First-principles data

Formula  Case  Functional  Remark  Result
rutile SnO2(110) with 4.7 nm⁻² terminal OH and 4.7 nm⁻² bridging OH  reaction O-H* + Hf(NMe2)4 → O-Hf(NMe2)3* + HNMe2 (Hf(NMe2)4 = tetrakis(dimethylamido)hafnium), surface cell area 1.29 nm², p = 10 Pa  transition-state theory on HSE06-D3(BJ)//r2SCAN+rVV10  r2SCAN+rVV10 missed its lab check on sticking probabilities; a lower, reacted state exists; an electron probably moves on adsorption; an upper limit; includes a surface proton's move; its electronic state is in doubt; no saddle was found; sensitive to the slab's thickness  log10(r_net / s⁻¹) per site at 150 °C, competing reactions neglected 4.1; log10(r_net / s⁻¹) per site at 250 °C, competing reactions neglected 4.1; log10(r_net / s⁻¹) per site at 350 °C, competing reactions neglected 4.0; log10(r_net / s⁻¹) per site at 450 °C, competing reactions neglected 4.0
bare TiN(100)  reaction [C6H6N]* + LaCp3 → C5H5* + [C6H6N]La(C5H5)2 (LaCp3 = tris(cyclopentadienyl)lanthanum) at a full inhibitor layer of aniline (bound by aniline → C6H6N* + ½ H2; 4.5 per nm²), 1.78 nm² cell, gas at 10 Pa  transition-state theory on rev-vdW-DF2//r2SCAN+rVV10  not checked against measurements; an inhibitor lifts off the surface, over an unknown barrier; from a constrained structure, not a true saddle; its electronic state is in doubt; with estimated vibrations  log10 of the rate constant from the adsorbed state in s⁻¹ at 250 °C -16.4
bare W(110) surface  reaction Mo(NMe2)4 → Mo(NMe2)3* + NMe2* (Mo(NMe2)4 = tetrakis(dimethylamido)molybdenum) at a full inhibitor layer of butanethiol (bound by BuSH → C4H9S* + ½ H2; 6.1 per nm²), less one molecule per cell,, surface cell area 1.48 nm², p = 10 Pa  transition-state theory on optB88-vdW//r2SCAN+rVV10  not checked against measurements; from a constrained structure, not a true saddle; its electronic state is in doubt; the reference layer relaxed to a lower form; with estimated vibrations  log10 of the rate constant from the adsorbed state in s⁻¹ at 250 °C -57.5
bare amorphous Al2O3  bis(cyclopentadienyl)ruthenium adsorbed, 1.11 nm² cell  transition-state theory on rev-vdW-DF2//r2SCAN+rVV10  this method missed its lab check on desorption; includes a rearrangement of the surface; one patch of a glass that a learned potential made  Arrhenius activation energy of molecular desorption at 250 °C 1.04 eV; decadic logarithm of the molecular desorption rate constant in s⁻¹ at 150 °C 4.8; decadic logarithm of the molecular desorption rate constant in s⁻¹ at 250 °C 7.2; decadic logarithm of the molecular desorption rate constant in s⁻¹ at 350 °C 8.8; decadic logarithm of the molecular desorption rate constant in s⁻¹ at 450 °C 9.9